Q: What does DFT (PBEsol) give for zinc-blende InSb [F-43m] (at 8 GPa)?
A: The computed band gap is 0.42 eV.
In experiments on InSb (zincblende, F-43m) at ambient pressure, the band gap is 0.17 eV (300 K).